Formula & System & Theory & Remark & Anharmonic vibrational frequency in the Morse approximation [cm-1] \\
\hline
α-cristobalite SiO2(101) with 4.9 single silanols per nm² & band of the O-H stretch of hydrogen-bonded OH bonded to Si (one mode per cell) at the reacting site after the step O-MoCl3(OH)* + H2O → O-MoCl2(OH)2* + HCl (earlier: MoCl5 binds at O-H and loses Cl as HCl, then H2O replaces the grafted group's Cl with OH, releasing HCl), 1.6 nm² cell & r²SCAN+rVV10 & such values missed their lab check in r2SCAN+rVV10; the product may have lower forms; rough for a hydrogen-bonded group & 3343 \\